Computed values

Formula & Space group & Case & Theory & Result \\
\hline
monoclinic LiBaGaP$_2$ & C2/m & (100) surface plane, 5.4 Å film & DFT (LDA) & calculated smallest direct gap 0.869 eV \\
CaP4 & P21/c & - & hybrid DFT (HSE06) & calculated smallest direct gap 1.718 eV; hole mass (harmonic mean over directions) 0.593 m_e \\
tetragonal ordered Cd$_{0.25}$Hg$_{0.5}$Zn$_{0.25}$S & I-42m & (100) surface plane, 14.3 Å film & mBEEF & calculated smallest direct gap 1.146 eV \\
KHO & P21/c & - & optB88-vdW & calculated smallest direct gap 3.948 eV \\